DFT results

Q: What does a mean-field microkinetic model on rev-vdW-DF2 (worse than guessing on published processes) give for thermal ALD of TiSi2 on Si-terminated C49-TiSi2(021) (axes a < c < b) from TiI4, then SiH4, then H2 (doses: 10 Pa for 2 s then 100 Pa for 10 s then 100 Pa for 10 s, with 5 s purges) (remark: this model missed its lab check; some by-products' volatility is assumed)?
A: The lowest temperature of the ALD window (scanned from 50 to 400 °C) is 225 °C and the highest temperature of the ALD window (scanned from 50 to 400 °C) is 400 °C.

Task: estimate the rev-vdW-DF2//r²SCAN+rVV10 result for the reaction O-H* + SiMe2(NMe2)2 → O-SiMe2(NMe2)* + HNMe2 (SiMe2(NMe2)2 = bis(dimethylamino)dimethylsilane) on Cu2O(100) with 5.6 bridging OH per nm² (a model of copper's native oxide) (1.43 nm² cell) (remark: not checked against measurements).
Answer: reaction energy (from the separated reactants to the adsorbed products) -1.37 eV, reaction energy (from the separated reactants to the separated products) -1.00 eV and desorption energy of the gaseous product 0.37 eV

Task: estimate the DFT (PBEsol) result for V2GaC [P63/mmc] (remark: not checked against measurements).
Answer: squared Drude plasma energy (along a) 19.5 eV² and squared Drude plasma energy (along c) 8.74 eV²

Q: What does DFT (r2SCAN) give for model 2 of the a-SiO2/a-InGaZnO4 interface with a nearby oxygen vacancy (5.4 Å into the amorphous SiO2 from interface 1, total charge 0, reaction: Si-Si + a free H atom → Si• + H-Si, or a bridge of H) (remark: one path at one site in one model; not checked against measurements)?
A: The energy of the final state relative to the neutral site alone and a free H atom is -1.07 eV.